Crystal	Case	Theory	Remark	avg. NN bond length at the P atom [angstrom]	Shortest nearest-neighbour bond length at the phosphorus atom [angstrom]	Length of the longest bond between phosphorus and its nearest neighbours [angstrom]	off-site displacement of the phosphorus atom [angstrom]	Mean undoped-host bond length at the substitution site [angstrom]	Average linear lattice expansion if the cell were free to relax [%]
4H-SiC (P63mc) with P on 6.25% of the Si sites (3.0×10²¹ cm⁻³)	periodic array of neutral dopants, site beside 4 C (quasi-cubic), at the undoped r2SCAN lattice, site symmetry 3m	r2SCAN meta-GGA	not checked against measurements; another form is close in energy, and other methods may prefer it	1.838	1.824	1.843	0.00	1.885	-0.168